| Crystal | Symmetry | Case | Method | Remark | Result |
|---|---|---|---|---|---|
| perovskite-phase SrTiO3 with Zr occupying 1 of the Ti sites in 4 formula units | - | fully strained (001) epi film on SrRuO3, SG P1, pc axes a ≤ b | DFT (LDA) | the same calculation in PBEsol on the r2SCAN+rVV10 structure missed its lab check; functionals give different space groups; for one orientation of the dopants | electronic contribution to the permittivity along a 5.77; electronic dielectric constant ε∞ along b 5.77; c-axis electronic dielectric constant 5.58 |
| N on O's site in a stack of amorphous Al2O3 between TaN(001) electrodes | - | 2.1 Å from the electrode's outer plane at interface 1, at a site bonded to 2 Al + 1 Ta, 8.0×10¹³ per cm² | DFT-PBEsol | one site in one model | number of electrons donated to the metal gate by the defect, Bader partitioning -0.43; Bader charge of the N atom -2.07 e |
| gaseous cod | - | name: 1,5-cyclooctadiene | ωB97X-D3(BJ) | - | zero-point energy EZP 4.963 eV |
| InAl7N8 | No. 8 | As interstitial, atomically ordered alloy, each species in equilibrium with its pure elemental phase | r2SCAN with HSE06 band edges | a lower state may be missing; not checked against measurements | defect formation energy at mid-gap 7.44 eV; ground-state defect charge for EF − EV = Eg/2 1 e |
| H-terminated Si(001)-(2×1) apart from the reaction site, with one subsurface As atom directly below the reaction site | - | reaction Cl* + H* → HCl(g) (recombinative desorption) at the two atoms of one dimer (Si-Cl and Si-H), 2.36 nm² supercell | r2SCAN+rVV10 | this method missed its lab check on barriers; its electronic state is in doubt | overall activation energy, largest rise from any state to a later one, with desorption included 2.17 eV |
| hydroxylated α-Al2O3(0001) surface with 15.3 bridging OH groups per nm² | - | C atom (in C10H24MoN3; bonded to 3 H and C; one of 6 alike) of the adsorbed product of the step O-H* + Mo(NtBu)2(NMe2)2 → O-Mo(NtBu)2(NMe2)* + HNMe2, at a coverage of 0.73/nm² | r2SCAN ΔSCF on r2SCAN+rVV10 geometries | not checked against measurements; the product may have lower forms | core-level C 1s binding-energy shift (relative to C bonded to 3 H and C in gaseous Mo(NtBu)2(NMe2)2) -0.58 eV; initial-state part of the C 1s shift (relative to C bonded to 3 H and C in gaseous Mo(NtBu)2(NMe2)2) 0.14 eV; final-state (screening) part of the C 1s shift (relative to C bonded to 3 H and C in gaseous Mo(NtBu)2(NMe2)2) -0.72 eV |
| gas-phase dissociative electron attachment e⁻ + AlCl(NHtBu) → Al(NHtBu) + Cl⁻ | - | - | B2GP-PLYP-D3(BJ)//ωB97X-D3(BJ) | not checked against measurements | thermochemical threshold Eth(0 K) -0.16 eV |
| the reaction Co(cyclo[CCHCHCHCH])(Cp)* → Co(Cp)* + cyclo[CCHCHCHCH]* on Co(0001) | - | - | harmonic transition-state theory on optB88-vdW//rev-vdW-DF2 | the same calculation in rev-vdW-DF2 missed its lab check on barriers; the saddle has no imaginary mode on a rigid slab | log₁₀ of the forward rate constant kf (s⁻¹) at 200 °C 5.3; log₁₀ of the forward rate constant kf (s⁻¹) at 300 °C 6.7; log₁₀ of the forward rate constant kf (s⁻¹) at 400 °C 7.6; log10 of the backward rate constant in site⁻¹ s⁻¹ at 300 °C and unit coverages 11.4 |
| gas-phase abstraction pathway from WOCl4 + CH3 to WOCl3 + CH3Cl | - | - | CCSD(T)//ωB97X-D3(BJ) | the same calculation in ωB97M-V missed its lab check on transition metals' reaction enthalpies; strong spin-orbit coupling is left out | heat of reaction ΔH at 298 K -62.0 kJ/mol |
| Re2P | No. 62 | r2SCAN cell and atomic positions, with c > a > b | r2SCAN + spin-orbit coupling | - | mean Fermi velocity vF 4.71 ×10⁵ m/s |
| amorphous SiO2 of low density | - | one NH3 molecule | transition-state theory on rev-vdW-DF2 on r2SCAN+rVV10 geometries | not checked against measurements; the glass is a bond-switching model; uncertain by an order of magnitude or more; a real film may be far more permeable; in some cells the top is approximate, as no saddle converged, or what the saddle joins is unconfirmed, or a lower path may be missing, or one of the path's saddles is unconfirmed, so the barrier may be too low | lg P at 200 °C (permeability P in mol/(m·s·Pa), dilute permeant, median over 5 cells) -14.5; lg P at 400 °C (permeability P in mol/(m·s·Pa), dilute permeant, median over 5 cells) -14.4; lg P at 900 °C (permeability P in mol/(m·s·Pa), dilute permeant, median over 5 cells) -14.2 |
| F-for-Se substitution in a suspended 2H Janus MoSSe monolayer | - | - | dielectric-dependent range-separated hybrid r2SCAN | such values missed their lab check | (0/+) level relative to the valence band maximum 1.28 eV; (0/+) level's depth below the conduction band minimum 1.32 eV; ε(+1/0) vs. vacuum -5.06 eV; (-/0) level relative to the valence band maximum 2.33 eV; (-/0) level's depth below the conduction band minimum 0.26 eV; ε(0/-1) vs. vacuum -4.00 eV |
| Ta(NH3)F2* → TaF2* + NH3* on TaN(10-11) (ε phase, N-term.) | - | - | rev-vdW-DF2 | this method puts whole depositions too far uphill | surface reaction energy ΔE, each adsorbate in its own cell -0.43 eV |
| rhodium monotelluride | No. 194 | - | RPBE + Boltzmann transport | the same calculation in r2SCAN missed its lab check | phonon-limited electrical resistivity along a at 673 K 64.9 μΩ·cm; phonon-limited electrical resistivity along c at 673 K 56.0 μΩ·cm; directionally averaged electron-phonon resistivity at 673 K 61.6 μΩ·cm |
| La- and W-codoped o-HfO2 (Pca2₁), La at 6.25% and W at 3.12% of the cation sublattice | - | zero external stress, single Hf29La2WO64 SQS cell, concerted ferroelectric switching by O migration across the cation layers via Pbcm | DFT-r2SCAN | the same calculation in r2SCAN+rVV10 missed its lab check; real films switch at far lower fields | intrinsic switching field from the maximum slope of the energy path, forward 18.4 MV/cm; backward-switching intrinsic Ec, from the steepest gradient of the energy–polarization path 18.3 MV/cm |
| copper atom replacing selenium in a free-standing 2H-WSe2 monolayer | - | - | rev-vdW-DF2 | not checked against measurements | formation energy when neutral (from fcc Cu and solid Se) 3.44 eV |
| Pt2Ga3 | P-3m1 | r2SCAN structure | r2SCAN + Boltzmann transport with a constant mean free path | this method missed its lab check | 295 K Hall concentration (unsigned, from the mean Hall coefficient) 1.39 ×10²² cm⁻³; Hall-effect mobility at 295 K per nm of carrier mean free path 2.87 cm²/Vs |
| anatase TiO2 (112) (bulk I41/amd, free-standing slab, 2 cation layers) | - | adsorbate-free | r2SCAN+rVV10 | not checked against measurements; the film left that phase as it relaxed, and what it became depends on the search | layer-averaged bond length for cation layer 1 (layer 1 outermost, both faces averaged) 1.846 Å |
| oxygen vacancy near the a-SiO2/a-InGaZnO4 interface (model 2) | - | 0.4 Å into the amorphous SiO2 from interface 1, total charge +1, reaction: H in the O vacancy → the vacancy + H on a nearby anion | HISS + transition-state theory with a kT/h prefactor | one path at one site in one model; an end point may not be fully relaxed; may include a change elsewhere in the stack; more than one step, with one saddle converged; not checked against measurements | log₁₀ of the forward reaction rate (s⁻¹) including zero-point energy at 125 °C -20.3; log₁₀ of the forward reaction rate (s⁻¹) including zero-point energy at 400 °C -6.5 |
| H2O adsorbed on the hydroxylated bixbyite Y2O3 (111) surface (3.1 bridging OH nm⁻²) | - | coverage 0.52 per nm², reacted: split into OH (on Y) and H (on O), 1 O-H bond opened | rev-vdW-DF2//r2SCAN+rVV10 | not checked against measurements; other products may be lower | ΔE_ads, reactive, from the gas phase (exothermic < 0) -0.98 eV |
| reaction 1/2 [IrCl3]2(g) + 1/2 B2H6(g) → Ir(s) + BCl3(g) + 3/2 H2(g) | - | - | ωB97M-V with measured sublimation enthalpies | this method missed its lab check | reaction enthalpy at 298 K -3.92 eV |
| perovskite SrTiO3 with 1 Sr replaced by La and 1 Ti by Al in a supercell of 4 formula units | - | lowest arrangement found, (111) film clamped to the lattice of SrRuO3, space group P1, pseudocubic axes a ≤ b ≤ c, single domain at 0 K and fixed strain | DFT (LDA) | the same calculation in r2SCAN+rVV10 missed its lab check; functionals disagree on how polar it is; for one orientation of the dopants; the cell is polar, so this may be a frozen ferroelectric's response; r2SCAN+rVV10 missed a lab check of how strain shifts anatase's soft mode; omits the quantum motion that keeps real SrTiO3 non-polar | field-induced polarization perpendicular to the film at 1 MV/cm, for the softer field polarity 9.77 μC/cm²; energy stored per unit volume at a through-thickness field of 1 MV/cm of the softer polarity 4.63 J/cm³ |
| AlBr* + H* -> Al* + HBr* on Al3Sc(111) (Al/Sc termination) | - | - | RPBE//rev-vdW-DF2 | this method puts whole depositions too far uphill | surface reaction energy ΔE, each adsorbate in its own cell 1.87 eV |
| pair of neutral Ti and Rb atoms in vacuum | - | lowest-energy state found, with respect to the isolated atoms | scalar-relativistic r2SCAN | not checked against measurements; r2SCAN's free Ti atom has a configuration that isn't the lowest in CCSD(T) | two-body interaction energy at 2.8 Å separation -0.278 eV |
| the gas-phase dissociation YCl2(OEt) → YCl2 + OEt | - | - | r2SCAN-D4//ωB97X-D3(BJ) | not checked against measurements; a structure keeps a stray imaginary mode | D_0 4.84 eV |
| AlF2I(a) → AlFI(a) + F(a) on the Al-terminated (110) face of Al3Ta | - | - | RPBE//rev-vdW-DF2 | - | reaction barrier measured from the adsorbed reactant 0.72 eV; ETS relative to the gas-phase reactant -1.04 eV |
| InGaZnO4 (amorphous, low density, 5.24 g/cm³) | - | O atom (bonded to 1 In, 1 Ga and 1 Zn; 3.69 Å from the defect) at an O vacancy (charge +2; the missing O was bonded to 1 Ga and 2 Zn; nearest metals Zn at 2.1 Å, Zn at 3.1 Å, Zn at 3.3 Å, Zn at 3.4 Å and In at 3.4 Å) | HSE06 on r2SCAN geometries | such values missed their lab check; a learned potential made the glass; includes a lasting rearrangement of the glass | nuclear quadrupole coupling constant C_Q of ¹⁷O 4.73 MHz |
| the gas-phase dissociative electron attachment e⁻ + SbCl3(NH3) → SbCl2(NH3)⁻ (as loosely held pieces) + Cl | - | - | r2SCAN-D4//ωB97X-D3(BJ) | not checked against measurements; a ground state's spin is unsure | thermochemical threshold Eth(0 K) 1.80 eV |
| O2 interstitial in amorphous In-Zn oxide with a cation ratio of In:Zn = 1:1 | - | site: beside a void, form at q = 0: triplet O2, metal bonds: none on either O, EC − EF = 0 eV, reference: O2(g) | HSE06 (relaxed in HSE06) | a learned potential made the glass; not checked against measurements, and a related check on crystals missed; without dispersion; one site in one model | E^f (q = 0) 0.95 eV; E^f (q = -1) 0.45 eV; E^f (q = -2) 0.45 eV |
| Mo(HN(CH3)2)(N(CH3)2)3(NH) adsorbed on Mo/N-terminated β-Mo2N(001) | - | - | rev-vdW-DF2 | - | Bader net charge Q_ads -1.06 e; Δφ on adsorption at 1.62 nm² per adsorbate -1.41 eV; harmonic ν_max of the adsorbate 3345 cm^-1 |
| single Cu atom on freestanding monolayer h-BN with one N vacancy | - | - | rev-vdW-DF2 on r2SCAN+rVV10 geometries | the same calculation in r2SCAN+rVV10 missed its lab check | E_sheet + E_free atom − E_sheet+atom at the most stable site 2.80 eV; saddle-point energy for passing through, measured from the free-atom limit -0.36 eV; most favourable site energy, adatom on the perfect sheet taken as zero -2.46 eV; energy relative to an adatom on the pristine sheet at the transition state for passing through -0.01 eV |
| monoclinic hafnium dioxide | No. 14 | Al incorporated on the Hf sublattice, 1E20 defects/cm3, charge +1 each, free-carrier scattering off, lattice constants a < b < c | PBEsol (partly with r2SCAN force constants) + T-matrix and Boltzmann transport | the same calculation in r2SCAN missed its lab check on dopants that give free carriers; the defect's scattering is probably a little low; the host's anharmonic force constants fit less well than usual; rough, as a distortion around the defect is nearly unstable | κL along a at 300 K 9.08 W/(m·K); κph (∥ b, T = 300 K) 10.3 W/(m·K); lattice thermal conductivity perpendicular to the ab plane at 300 K 8.11 W/(m·K) |